r2SCAN gives Sc5NbC4 in C2/m a mean atoms-in-molecules (AIM) basin volume for Sc of 12.3 Å3, a mean atoms-in-molecules (AIM) basin volume for Nb of 11.6 Å3 and a mean atoms-in-molecules (AIM) basin volume for C of 16.4 Å3. r2SCAN+U gives RaCeMn2O5 in P4/mmm a mean atoms-in-molecules (AIM) basin volume for Ra of 25.0 Å3, a mean atoms-in-molecules (AIM) basin volume for Ce of 16.2 Å3, a mean atoms-in-molecules (AIM) basin volume for Mn of 9.9 Å3 and a mean atoms-in-molecules (AIM) basin volume for O of 13.0 Å3. r2SCAN predicts that Hf4CoGa in P4/mcc has a mean atoms-in-molecules (AIM) basin volume for Hf of 18.1 Å3, a mean atoms-in-molecules (AIM) basin volume for Co of 19.0 Å3 and a mean atoms-in-molecules (AIM) basin volume for Ga of 21.5 Å3. r2SCAN+rVV10 predicts that AuIr2Te4 in Fd-3m has a mean atoms-in-molecules (AIM) basin volume for Au of 28.9 Å3, a mean atoms-in-molecules (AIM) basin volume for Ir of 20.2 Å3 and a mean atoms-in-molecules (AIM) basin volume for Te of 26.5 Å3. r2SCAN gives BaMgPtAl in R3m a mean atoms-in-molecules (AIM) basin volume for Ba of 32.9 Å3, a mean atoms-in-molecules (AIM) basin volume for Mg of 12.4 Å3, a mean atoms-in-molecules (AIM) basin volume for Pt of 47.5 Å3 and a mean atoms-in-molecules (AIM) basin volume for Al of 14.5 Å3. r2SCAN+rVV10 gives Cs2KHgBr5 in Cmc2_1 a mean atoms-in-molecules (AIM) basin volume for Cs of 38.6 Å3, a mean atoms-in-molecules (AIM) basin volume for K of 22.0 Å3, a mean atoms-in-molecules (AIM) basin volume for Hg of 24.6 Å3 and a mean atoms-in-molecules (AIM) basin volume for Br of 42.1 Å3. r2SCAN+rVV10 gives SbTeCl in P6_3mc a mean atoms-in-molecules (AIM) basin volume for Sb of 24.0 Å3, a mean atoms-in-molecules (AIM) basin volume for Te of 38.9 Å3 and a mean atoms-in-molecules (AIM) basin volume for Cl of 30.8 Å3. r2SCAN gives Ca2NiCu3Sb4 in P-4m2 a mean atoms-in-molecules (AIM) basin volume for Ca of 15.0 Å3, a mean atoms-in-molecules (AIM) basin volume for Ni of 16.6 Å3, a mean atoms-in-molecules (AIM) basin volume for Cu of 16.6 Å3 and a mean atoms-in-molecules (AIM) basin volume for Sb of 28.6 Å3. r2SCAN+rVV10 predicts that Rb2Tl3AgBr6 in C2/m has a mean atoms-in-molecules (AIM) basin volume for Rb of 28.2 Å3, a mean atoms-in-molecules (AIM) basin volume for Tl of 33.7 Å3, a mean atoms-in-molecules (AIM) basin volume for Ag of 22.1 Å3 and a mean atoms-in-molecules (AIM) basin volume for Br of 39.1 Å3. r2SCAN+U predicts that nickel cobaltite in P4_122 has a mean atoms-in-molecules (AIM) basin volume for Ni of 7.7 Å3, a mean atoms-in-molecules (AIM) basin volume for Co of 8.9 Å3 and a mean atoms-in-molecules (AIM) basin volume for O of 10.6 Å3. r2SCAN+U gives Lu2Co2O7 in I4_1/a a mean atoms-in-molecules (AIM) basin volume for Lu of 11.2 Å3, a mean atoms-in-molecules (AIM) basin volume for Co of 6.9 Å3 and a mean atoms-in-molecules (AIM) basin volume for O of 11.2 Å3. r2SCAN+U+rVV10 gives NaCu2HgCl6 in C2/c a mean atoms-in-molecules (AIM) basin volume for Na of 8.9 Å3, a mean atoms-in-molecules (AIM) basin volume for Cu of 13.9 Å3, a mean atoms-in-molecules (AIM) basin volume for Hg of 20.7 Å3 and a mean atoms-in-molecules (AIM) basin volume for Cl of 29.7 Å3. r2SCAN predicts that NaCoNbSe3 in P21/m has a mean atoms-in-molecules (AIM) basin volume for Na of 9.8 Å3, a mean atoms-in-molecules (AIM) basin volume for Co of 12.5 Å3, a mean atoms-in-molecules (AIM) basin volume for Nb of 13.6 Å3 and a mean atoms-in-molecules (AIM) basin volume for Se of 29.9 Å3. r2SCAN gives Nb13In3 in Amm2 a mean atoms-in-molecules (AIM) basin volume for Nb of 18.1 Å3 and a mean atoms-in-molecules (AIM) basin volume for In of 21.4 Å3. r2SCAN predicts that Y3MoB7 in Cmcm has a mean atoms-in-molecules (AIM) basin volume for Y of 13.8 Å3, a mean atoms-in-molecules (AIM) basin volume for Mo of 13.4 Å3 and a mean atoms-in-molecules (AIM) basin volume for B of 11.0 Å3. r2SCAN gives MnPt6Ga in P4/mmm a mean atoms-in-molecules (AIM) basin volume for Mn of 9.6 Å3, a mean atoms-in-molecules (AIM) basin volume for Pt of 16.6 Å3 and a mean atoms-in-molecules (AIM) basin volume for Ga of 10.2 Å3. r2SCAN gives Ca3Al2N4 in P212121 a mean atoms-in-molecules (AIM) basin volume for Ca of 12.9 Å3, a mean atoms-in-molecules (AIM) basin volume for Al of 3.9 Å3 and a mean atoms-in-molecules (AIM) basin volume for N of 19.1 Å3. r2SCAN+rVV10 gives C12H24Si3 in Fdd2 a mean atoms-in-molecules (AIM) basin volume for Si of 4.4 Å3, a mean atoms-in-molecules (AIM) basin volume for C of 16.6 Å3 and a mean atoms-in-molecules (AIM) basin volume for H of 7.4 Å3. r2SCAN gives Ni2CuAl in I4/mmm a mean atoms-in-molecules (AIM) basin volume for Ni of 13.8 Å3, a mean atoms-in-molecules (AIM) basin volume for Cu of 11.7 Å3 and a mean atoms-in-molecules (AIM) basin volume for Al of 5.6 Å3. r2SCAN predicts that SrAu4Si in Cmcm has a mean atoms-in-molecules (AIM) basin volume for Sr of 18.1 Å3, a mean atoms-in-molecules (AIM) basin volume for Au of 24.4 Å3 and a mean atoms-in-molecules (AIM) basin volume for Si of 13.5 Å3. r2SCAN gives CaMgAgGa2 in I-4m2 a mean atoms-in-molecules (AIM) basin volume for Ca of 15.0 Å3, a mean atoms-in-molecules (AIM) basin volume for Mg of 7.0 Å3, a mean atoms-in-molecules (AIM) basin volume for Ag of 27.2 Å3 and a mean atoms-in-molecules (AIM) basin volume for Ga of 27.8 Å3. r2SCAN+rVV10 gives Sr2MgCl6 in P2_1/c a mean atoms-in-molecules (AIM) basin volume for Sr of 18.3 Å3, a mean atoms-in-molecules (AIM) basin volume for Mg of 5.3 Å3 and a mean atoms-in-molecules (AIM) basin volume for Cl of 30.3 Å3. r2SCAN predicts that KLiZrO3 in Cmcm has a mean atoms-in-molecules (AIM) basin volume for K of 19.1 Å3, a mean atoms-in-molecules (AIM) basin volume for Li of 2.6 Å3, a mean atoms-in-molecules (AIM) basin volume for Zr of 10.4 Å3 and a mean atoms-in-molecules (AIM) basin volume for O of 16.4 Å3. r2SCAN predicts that ScRuZn4 in F-43m has a mean atoms-in-molecules (AIM) basin volume for Sc of 10.7 Å3, a mean atoms-in-molecules (AIM) basin volume for Ru of 21.0 Å3 and a mean atoms-in-molecules (AIM) basin volume for Zn of 13.6 Å3.